Computed values

We ran r2SCAN-D4/SMD//B3LYP-D4 with 12 explicit outer waters on the aqueous equilibrium [Al(H2O)6]³⁺ + HO2⁻ ⇌ [Al(HO2)(H2O)5]²⁺ + H2O (ligand, in any protonation state: peroxide) (remark: the same calculation in ωB97M-V/SMD missed its lab check; the method's mean absolute error on like measurements is 1.9 log units) and found that its log10 of the association constant at 25 °C is 5.4.

We ran LC-ωPBE-D3(BJ)/SMD//B3LYP-D4 with no outer waters on the aqueous-phase ligand substitution [SnCl2(H2O)2] + Cl⁻ → [SnCl3]⁻ + 2 H2O (remark: the same calculation in ωB97M-V/SMD missed its lab check; the method's mean absolute error on like measurements is 8.8 log units) and found that its log10 of the association constant at 25 °C is 10.2.

We ran ωB97M-V/C-PCM//B3LYP-D4 with no outer waters on the reaction of [Ga(H2O)6]³⁺ with C2H3N in water to yield [Ga(C2H3N)(H2O)5]³⁺ and H2O (ligand, in any protonation state: acetonitrile) (remark: the same calculation in ωB97M-V/SMD missed its lab check) and found that its log10 of the association constant at 25 °C is -1.7.

We ran ωB97M-V/SMD//B3LYP-D4 with 12 explicit outer waters on the reaction [Co(HO2)(H2O)5]⁺ + HO2⁻ ⇌ [Co(HO2)2(H2O)3] + 2 H2O in aqueous solution (ligand, in any protonation state: peroxide) (remark: this method missed its lab check; the method's mean absolute error on like measurements is 1.8 log units) and found that its log10 of the association constant at 25 °C is -0.2 and its standard reaction Gibbs energy at 25 °C is 1.3 kJ/mol.

When the aqueous equilibrium [Cr(H2O)6]³⁺ + C5H7O2⁻ ⇌ [Cr(C5H7O2)(H2O)4]²⁺ + 2 H2O (ligand, in any protonation state: acetylacetonate) is calculated with r2SCAN-D4/SMD//B3LYP-D4 with no outer waters (remark: the same calculation in ωB97M-V/SMD missed its lab check; the method's mean absolute error on like measurements is 8.8 log units), the log10 of the association constant at 25 °C is 28.4.

When the reaction of [In(C3H4N2)(H2O)5]³⁺ with C3H4N2 in water to yield [In(C3H4N2)2(H2O)4]³⁺ and H2O (ligand, in any protonation state: imidazole) is calculated with ωB97M-V/C-PCM//B3LYP-D4 with no outer waters (remark: the same calculation in ωB97M-V/SMD missed its lab check), the log10 of the association constant at 25 °C is 6.5.

When [Pb(H2O)6]²⁺ + H2PO4⁻ = [Pb(H2PO4)(H2O)4]⁺ + 2 H2O (aqueous) (ligand, in any protonation state: phosphate) is calculated with PBE0-D3(BJ)/SMD//B3LYP-D4 with 12 explicit outer waters (remark: the same calculation in ωB97M-V/SMD missed its lab check; the method's mean absolute error on like measurements is 2.2 log units), the log10 of the association constant at 25 °C is 2.3.

We ran r2SCAN-D4/SMD//B3LYP-D4 with no outer waters on [Pd(H2O)4]²⁺(aq) + C6H5N3(aq) ⇌ [Pd(C6H5N3)(H2O)3]²⁺(aq) + H2O (ligand, in any protonation state: benzotriazole) (remark: the same calculation in ωB97M-V/SMD missed its lab check; the method's mean absolute error on like measurements is 8.8 log units) and found that its log10 of the association constant at 25 °C is 9.7.

We ran ωB97M-V/SMD//B3LYP-D4 with 12 explicit outer waters plus a DLPNO-CCSD(T) correction found without them on the aqueous equilibrium [Cu(H2O)4]⁺ + C5H5N ⇌ [Cu(C5H5N)(H2O)2]⁺ + 2 H2O (ligand, in any protonation state: pyridine) (remark: the same calculation in ωB97M-V/SMD missed its lab check; the method's mean absolute error on like measurements is 2.3 log units) and found that its log10 of the association constant at 25 °C is 7.4.

When the aqueous equilibrium [Pd(H2O)4]²⁺ + C3H2O4²⁻ ⇌ [Pd(C3H2O4)(H2O)2] + 2 H2O (ligand, in any protonation state: malonate) is calculated with ωB97M-V/SMD//B3LYP-D4 with 12 explicit outer waters plus a DLPNO-CCSD(T) correction found without them (remark: the same calculation in ωB97M-V/SMD missed its lab check; the method's mean absolute error on like measurements is 2.3 log units; a structure keeps a stray imaginary mode), the log10 of the association constant at 25 °C is 12.9.

We ran ωB97M-V/SMD//B3LYP-D4 with no outer waters on the aqueous-phase ligand substitution [MnCl2(H2O)4] + Cl⁻ → [MnCl3(H2O)2]⁻ + 2 H2O (remark: this method missed its lab check; the method's mean absolute error on like measurements is 8.1 log units) and found that its log10 of the association constant at 25 °C is 6.4 and its standard reaction Gibbs energy at 25 °C is -36.7 kJ/mol.

When HPO4²⁻ binding to [Ru(H2O)6]³⁺ in water to give [Ru(HPO4)(H2O)5]⁺ with release of H2O (ligand, in any protonation state: phosphate) is calculated with LC-ωPBE-D3(BJ)/SMD//B3LYP-D4 with no outer waters (remark: the same calculation in ωB97M-V/SMD missed its lab check; the method's mean absolute error on like measurements is 8.8 log units), the log10 of the association constant at 25 °C is 26.4.

We ran ωB97M-V/SMD//B3LYP-D4 with 12 explicit outer waters plus a DLPNO-CCSD(T) correction found without them on the reaction [Cu(H2O)4]⁺ + C4H4NO2⁻ ⇌ [Cu(C4H4NO2)(H2O)] + 3 H2O in aqueous solution (ligand, in any protonation state: succinimidate) (remark: the same calculation in ωB97M-V/SMD missed its lab check; the method's mean absolute error on like measurements is 2.3 log units; a structure keeps a stray imaginary mode) and found that its log10 of the association constant at 25 °C is 12.8.

When the formation of [Ru(C2H4NO2)(H2O)4]²⁺ and 2 H2O from [Ru(H2O)6]³⁺ and C2H4NO2⁻ in aqueous solution (ligand, in any protonation state: glycinate) is calculated with LC-ωPBE-D3(BJ)/SMD//B3LYP-D4 with no outer waters (remark: the same calculation in ωB97M-V/SMD missed its lab check; the method's mean absolute error on like measurements is 8.8 log units), the log10 of the association constant at 25 °C is 29.8.

When the reaction of [Ga(H2O)6]³⁺ with CH3S⁻ in water to give [Ga(CH3S)(H2O)5]²⁺ and H2O (ligand, in any protonation state: methanethiolate) is calculated with LC-ωPBE-D3(BJ)/SMD//B3LYP-D4 with no outer waters (remark: the same calculation in ωB97M-V/SMD missed its lab check; the method's mean absolute error on like measurements is 8.8 log units), the log10 of the association constant at 25 °C is 23.1.

We ran PBE0-D3(BJ)/SMD//B3LYP-D4 with no outer waters on the aqueous equilibrium [Zn(NH3)4]²⁺ + NH3 ⇌ [Zn(NH3)5]²⁺ (remark: the same calculation in ωB97M-V/SMD missed its lab check; the method's mean absolute error on like measurements is 8.8 log units) and found that its log10 of the association constant at 25 °C is -1.1.